* Ga₆NP₂As₃ (space group C2, No. 5), neutral arsenic self-interstitial (Asᵢ), 36-atom cell: Hartree-Fock (remark: doubtful) net spin magnetisation per cell 1 Bohr magnetons
* cubic magnesium silicide, iridium-for-magnesium substitution (IrMg), 1 in 32: rMGGAC (remark: doubtful) net spin magnetisation per cell 2.99 Bohr magnetons, largest single-site spin moment (m_max) 1.075 Bohr magnetons
* scheelite-type scandium vanadate (space group I4₁/a, No. 88), palladium-for-vanadium substitution (Pd_V), 1 in 4: DFT-PBEsol net spin magnetisation per cell 1 Bohr magnetons, largest single-site spin moment (m_max) 0.255 Bohr magnetons
* antifluorite lithium oxide, rhenium-for-lithium substitution (ReLi), 2.5% Re: AM05 net spin magnetisation per cell 1.999 Bohr magnetons, largest single-site spin moment (m_max) 1.556 Bohr magnetons